Crystal  Symmetry  Case  Method  Remark  Result
oxygen interstitial near the interface between monoclinic HfO2(001) and amorphous SiO2  -  0.1 Å into the monoclinic HfO2 from interface 1, bonded to 1 O at charge +2, bonded to 2 Si at charge -2, Fermi level at the VBM of monoclinic HfO2, against O2 molecules  r²SCAN  one site in one model; its depth differs with its charge; not checked against measurements  formation energy for a defect charge of +1 0.59 eV
La,W co-doped antipolar orthorhombic Pbca ZrO2 with 6.25% La and 3.12% W on the cation sites  -  0 GPa, Zr29La2WO64 quasirandom supercell, single configuration  r2SCAN+rVV10  -  effective coordination number around La 6.9; d_mean(La), bond length 2.384 Å; effective coordination number around Zr 6.7; d_mean(Zr), bond length 2.151 Å; effective coordination number around W 6.5; d_mean(W), bond length 1.979 Å
amorphous In-Ga-Zn oxide (In:Ga:Zn = 4:1:1)  -  In atom (bonded to 5 O at 2.10 to 2.22 Å), defect-free, quenched sample 6  r²SCAN  such values missed their lab check, which had only other elements; a learned potential made the glass  ¹¹⁵In quadrupole coupling C_Q (eQV_zz/h) 305 MHz; electric field gradient asymmetry parameter 0.33
diamond-cubic Ge  Fd-3m  complex of an oxygen interstitial defect and nitrogen on a lattice site, total spin moment of 1 μB in the 0 charge state and 0 μB in the -1 charge state  HISS  this method missed its lab check  (0/1-) acceptor level above the valence band 0.58 eV; (0/1-) acceptor level below the conduction band 0.49 eV